DFT results

| Crystal | Case | Method | Remark | Result |
|---|---|---|---|---|
| amorphous Si$_{3}$N$_{4}$ bearing fluorine and NH in a rearranged geometry | one impact of a neutral 5 eV H atom, incident along the normal, aimed at a point 0.1 Å from the highest Si atom, on a line that passes 0.69 Å from F 0.6 Å above the top and 0.10 Å from Si 0.8 Å below the top, slab at 0 K, depths below the host's highest atom, negative above it | r2SCAN molecular dynamics | the total energy wasn't well conserved; one trajectory, not a mean; a learned potential made the glass | potential energy gain after 0.3 fs -0.01 eV; potential energy gain after 2.3 fs 0.03 eV; potential energy gain after 4.4 fs 0.35 eV; potential energy gain after 6.6 fs 1.69 eV; potential energy gain after 9.5 fs 2.70 eV; potential energy gain after 12.3 fs 1.15 eV |
| free sheet of graphene | recoil ejection of C from the surface, kick along the outward normal to the C atom, which has 3 C-C bonds to the surface and is outermost, 3.91 nm² cell at 0 K, one trajectory after a recoil of 21.82 eV | r2SCAN molecular dynamics | - | potential energy gain after 36.93 fs 17.32 eV; potential energy gain after 47.67 fs 17.22 eV |
| initially bare Mo(110), then modified (added S: 7.2 per nm²) | recoil ejection of MoS from the surface, kick along the outward normal to the group MoS as a whole with ligands that it shared with its neighbours, which has 10 Mo-Mo, 1 Mo-S and 3 S-Mo bonds to the surface and whose Mo lies 1.72 Å below the highest atom, 0.84 nm² cell at 0 K, one trajectory after a recoil of 11.58 eV | r2SCAN molecular dynamics | - | potential energy gain after 134.19 fs 9.26 eV; potential energy gain after 167.7 fs 9.40 eV; potential energy gain after 205.92 fs 9.48 eV; potential energy gain after 244.14 fs 9.94 eV |
| fluorinated (001) surface of monoclinic HfO$_{2}$ with 7.6 bridging F per nm² | recoil ejection of Hf from the surface, kick 25° from the outward normal at a random open azimuth to the Hf atom, which has 4 Hf-O and 2 Hf-F bonds to the surface and lies 1.13 Å below the highest atom, 1.06 nm² cell at 0 K, one trajectory after a recoil of 30.67 eV | r2SCAN molecular dynamics | may be off, as the trajectory didn't conserve energy well | potential energy gain after 93.23 fs 11.89 eV; potential energy gain after 114.64 fs 14.15 eV; potential energy gain after 135.53 fs 15.15 eV; potential energy gain after 160.53 fs 14.26 eV; potential energy gain after 192.58 fs 15.50 eV; potential energy gain after 231.05 fs 15.67 eV |